methylated amorphous SiO2 (a model of SiOCH), with 2.8 Si-CH3 and 1.4 OH per nm², carrying the product of Ru(chd)(CO)3 → Ru(chd)(CO)2* + CO, reaction Ru(chd)(CO)2* + H2 → Ru(chd)(CO)(H2)* + CO, 1.45 nm² cell, gas at 10 Pa by transition-state theory on ωB97M-V//r2SCAN+rVV10 (remark: not checked against measurements; an approximate top, which may be no true saddle; an unconfirmed saddle; one patch of a glass that a learned potential made; the slab may have a lower form; with estimated vibrations) -> log10(net TOF / s⁻¹) at 150 °C, without competing reactions -13.5, log10(net TOF / s⁻¹) at 250 °C, without competing reactions -10.4, log10(net TOF / s⁻¹) at 350 °C, without competing reactions -8.3, log10(net TOF / s⁻¹) at 450 °C, without competing reactions -6.8
Σ17 (223)/[1-10] symmetrical tilt grain boundary in fcc silver by r2SCAN (remark: a lower structure may exist) -> shortest Ag–Ag interatomic distance 2.78 Å
non-crystalline In–Ga–Zn oxide with [In]:[Ga]:[Zn] = 5:1:6, O atom (bonded to 1 In and 3 Zn; 3.58 Å from the defect) at interstitial H (charge -1; as a hydroxyl; nearest metals Zn at 2.3 Å, Zn at 2.3 Å, Zn at 2.5 Å, In at 2.6 Å and Ga at 2.7 Å) by LAK on r2SCAN geometries (remark: such values missed their lab check; a learned potential made the glass; it may ionize in a larger cell; metals trap two of the electrons, and in HSE06 such forms are almost never as stable as charge +1; includes a lasting rearrangement of the glass) -> ¹⁷O QCC (C_Q) -2.18 MHz
bixbyite diindium trioxide [Ia-3, No. 206], C–H defect pair (C<sub>O</sub>–H<sub>i</sub>), defect charge of +1 by r2SCAN -> q<sub>Bader</sub>(O) for one atom 2.0 Å from the defect center -1.18 e, q<sub>Bader</sub>(In) for one atom 2.2 Å from the defect center 1.69 e, net Bader charge of one indium atom located 2.4 Å from the center of the defect, for the lower-valued of 2 kinds of site there 1.80 e, Bader charge of one In atom 2.4 Å from the defect center (higher value of the 2 types at that distance) 1.87 e, q<sub>Bader</sub>(O) averaged over 3 atoms 3.0 Å from the defect center -1.28 e, q<sub>Bader</sub>(In) for one atom 3.0 Å from the defect center 1.87 e
bare TiN(100) vs. a-SiO<sub>2</sub>, σ(OH) = 4.1 nm⁻², initial uptake of MoCl5 after the inhibitor (tert-butyl)(dimethylamino)dimethylsilane (100 Pa; a layer with a one-molecule gap in each cell wherever it stays), at 10 Pa precursor by transition-state theory on r2SCAN+rVV10 (no better than guessing on published processes) (remark: this method missed its lab check on sticking probabilities; first steps on ideal surfaces, not a film's selectivity; one patch of a glass that a learned potential made; the slab has a lower form; this approach missed its lab check on selectivity) -> lg of the uptake rate on TiN(100) relative to that on SiO<sub>2</sub>, at 250 °C 5.8
germanium–hydrogen bond cleavage in Ge(OH)<sub>3</sub>-H by HF under aqueous conditions, 3 additional explicit water molecules, 1 M etchant, associative mechanism by DLPNO-CCSD(T)/CBS//B3LYP-D4 plus ωB97M-V/SMD solvation (remark: this method missed its lab check; ωB97M-V's barriers for Ge and SiGe are far above those from measured etch rates) -> maximum Gibbs energy rise from the reactants or any minimum to a later transition state at 25 °C 135.7 kJ mol⁻¹, log10 of the reaction rate per bond in 1/s from the Eyring equation at 25 °C with 1 M etchant -11.0
freestanding (010)-oriented Hf<sub>0.5</sub>Zr<sub>0.5</sub>O<sub>2</sub> thin film 4 cation layers thick, cut from the ferroelectric orthorhombic Pca2_1 phase, polar axis along c, alternating Hf and Zr planes, 2 H<sub>2</sub>O adsorbed per 27 Å² surface cell on each side by r2SCAN+rVV10 (remark: not checked against measurements) -> ⟨d<sub>M</sub>–O⟩ for surface μ_4-O 2.17 Å, average Bader charge of 4-fold coordinated surface O -1.34 e, mean d(M–OH) for surface OH bonded to 1 cation 2.01 Å, average net charge from Bader analysis of surface OH coordinated to 1 metal center -0.66 e, average bond length of surface OH bridging 2 metal atoms 2.16 Å, avg. OH Bader charge (at the surface, bound to 2 cations) -0.68 e
bare tungsten(110), reaction HfCp(NMe2)3 → C11H22HfN3* + H* (by C-H scission; HfCp(NMe2)3 = (cyclopentadienyl)tris(dimethylamido)hafnium) at a full inhibitor layer of 1,2,4-triazole (bound by triazole → C2H3N3*; 2.7 per nm²), less one molecule per cell,, 1.48 nm² supercell, gas pressure 10 Pa by transition-state theory on rev-vdW-DF2//r2SCAN+rVV10 (remark: not checked against measurements; with estimated vibrations) -> log10(net TOF / s⁻¹) at 150 °C, without competing reactions 4.1, log10(net TOF / s⁻¹) at 250 °C, without competing reactions 4.1, log10(net TOF / s⁻¹) at 350 °C, without competing reactions 4.0
Ti(NH)Br adsorbed on N/Ti-terminated TiN(100) by rev-vdW-DF2 -> d<sub>min</sub>(Ti–N), adsorbate Ti to surface N 1.91 Å, shortest bond from adsorbate Ti to surface Ti 2.82 Å, d<sub>min</sub>(Br–Ti), adsorbate Br to surface Ti 2.88 Å, d<sub>min</sub>(N–Ti), adsorbate N to surface Ti 2.07 Å, r(Ti–Br) within the adsorbate 2.49 Å, r(Ti–N) within the adsorbate 1.83 Å
neutral Br atom interacting with a neutral Ir atom in vacuum, energies in the center-of-mass system, collision at zero impact parameter, lowest state found by scalar-relativistic MP2 (remark: not checked against measurements) -> turning-point distance for a collision energy of 300 eV 0.931 Å, turning-point distance for a collision energy of 1000 eV 0.688 Å, turning-point distance for a collision energy of 3000 eV 0.508 Å
the reaction Ru(dmbd)* → Ru(CH3C(CH2)C(CH2)CH2)* + H* on Ru(10-15), dmbd: 2,3-dimethylbutadiene by RPBE//rev-vdW-DF2 (remark: this method puts whole depositions too far uphill) -> ΔE<sub>rxn</sub> (species adsorbed separately) -0.50 eV
thermal ALD of NiAl on Al/Ni-terminated NiAl(110) from NiCp(NO), then AlCl3, then H2, doses: 10 Pa for 2 s then 100 Pa for 10 s then 100 Pa for 10 s, with 5 s purges by a mean-field microkinetic model on rev-vdW-DF2 (worse than guessing on published processes) (remark: this model missed its lab check; the model has no sink for the precursor's carbon, so any that stays limits growth; saturation is unsure, as dense layers rebuild the surface; no growth of NiAl, with solid Al2O3 favoured; that may be false, as this functional puts deposition too far uphill; not yet steady) -> net Al deposition per ALD cycle at 300 °C 0.026 atoms/nm², net Ni deposition per ALD cycle at 300 °C 0.021 atoms/nm²
interstitial C atom beneath the IrSi(011) surface with Si termination, axes b < a < c, 1.3 C atoms/nm², most stable site 2.15 to 4.3 Å deep by rev-vdW-DF2 (remark: a whole plane shifted sideways, so it may depend on the slab's size) -> maximum displacement of the host atoms 0.55 Å, deformation energy E<sub>def</sub> of the host lattice 1.03 eV
gas-phase dissociation N2F2⁻ (in loosely held pieces) → NF⁻ + NF, parent molecule: difluorodiazene by ωB97M-V//ωB97X-D3(BJ) (remark: not checked against measurements) -> D(0 K) 6.71 eV
diamond cubic Si [Fd-3m], Nb on Si's site, charge -1, spin 1, about Td symmetry, nucleus: Nb with 4 Si at 2.50 Å, part of the defect and with the most spin by HSE06 (remark: not checked against measurements) -> ⁹³Nb NQCC 0.00 MHz
interstitial H2O (molecular or as 2 OH) in low-density amorphous InGaZnO<sub>4</sub> (ρ = 5.53 g/cm³) by HSE06 (relaxed in HSE06) (remark: a learned potential made the glass; not checked against measurements, and a related check on crystals missed) -> standard deviation over sites beside voids of the energy as two hydroxyls less that as the whole molecule 0.28 eV